According to DFT (PBE), AlBN2 (P-4m2) (+2% biaxial strain in the (110) plane) (remark: doubtful) has an electron effective mass of 0.42 electron masses.
According to DFT (PBE), Al3NP2 (Imm2) has an electron effective mass of 0.35 electron masses.
According to r2SCAN meta-GGA, magnesium cyanamide (R-3m, #166) (+2.4% (0001) biaxial strain, out-of-plane dimension fixed) has an electron effective mass of 0.94 electron masses.
According to GLLB-SC, rock-salt CsF (Fm-3m) (at 4 GPa) has an electron effective mass of 0.58 electron masses.
At the PW91 level, zincblende beryllium telluride (-2% [111] uniaxial strain) shows an electron effective mass of 0.37 electron masses.
At the PBEsol+U level, titanium orthosilicate (I-4m2, #119) (remark: doubtful) shows an electron effective mass of 1.21 electron masses.
At the DFT (PBEsol) level, CdInGaTe4 (I-4, #82) shows an electron effective mass of 0.09 electron masses.
According to DFT (PBE), sphalerite (zinc sulfide) (+1.5% biaxial strain parallel to (001)) has an electron effective mass of 0.18 electron masses. Experimentally, unstrained ZnS (zincblende, F-43m) has an electron mass of 0.34 m_e (average mass at zone centre).
According to TASK, Sr2ZnN2 (I4/mmm) (+2.25% biaxial strain in the (001) plane) has an electron effective mass of 0.58 electron masses.
At the DFT (PBEsol) level, cubic boron phosphide shows an electron effective mass of 0.31 electron masses. Experiment gives BP (F-43m) an electron mass of 0.67 m_e (zincblende, 300 K).
At the GLLB-SC level, Ca2ZnN2 (I4/mmm, #139) (remark: doubtful) shows an electron effective mass of 1.31 electron masses.
At the optB88-vdW level, Cs2SnBr5Cl (I4mm, #107) shows an electron effective mass of 0.33 electron masses.
At the TASK level, rocksalt barium selenide (Fm-3m, #225) (-1.5% [110] uniaxial strain) (remark: doubtful) shows an electron effective mass of 0.41 electron masses.
At the DFT (PBEsol) level, NaNCO (R3m, #160) (2.5 GPa) shows an electron effective mass of 0.63 electron masses.
According to DFT (PBEsol), cubic perovskite potassium tantalate (-1.2% biaxial strain parallel to (001)) has an electron effective mass of 0.38 electron masses. In the lab, unstrained KTaO3 (perovskite, Pm-3m) shows an electron mass of 0.8 m_e (density-of-states, Seebeck coefficient).
According to revPBE, AlB2N3 (I-4m2, #119) has an electron effective mass of 0.44 electron masses.
At the PBE+D4 level, zincblende aluminum arsenide (F-43m, #216) (-2.4% (110) biaxial strain, out-of-plane dimension fixed) (remark: doubtful: the result may have an error that comes from the set-up or the analysis) shows an electron effective mass of 0.32 electron masses. Experimentally, unstrained AlAs (zincblende, F-43m) has an electron mass of 0.35 m_e (X minimum).
According to DFT (PBEsol), GaScN2 (R3m, #160) has an electron effective mass of 0.22 electron masses.
At the PBE+D3(BJ) level, B2PSb (R3m) (+3% uniaxial strain along [0001], other dimensions held) (remark: doubtful: the gap is so narrow that the bands may be inverted) shows an electron effective mass of 0.32 electron masses.
According to DFT (PBE), hexagonal lithium phosphide (+1% biaxial strain parallel to (11-20)) has an electron effective mass of 0.30 electron masses.
According to DFT (PBE), ScAlN2 (P4/mmm, #123) (-1% [110] uniaxial strain) has an electron effective mass of 0.23 electron masses.
According to GFN1-xTB (tight binding), wurtzite boron nitride (2.5 GPa) has an electron effective mass of 1.22 electron masses.
According to GFN1-xTB (tight binding), 3C-silicon carbide (+1% [001] uniaxial strain) has an electron effective mass of 0.43 electron masses. In the lab, unstrained SiC (zincblende, F-43m) shows an electron mass of 0.31 m_e.
According to DFT-LDA, BeHgS2 (P3m1, #156) has an electron effective mass of 0.14 electron masses.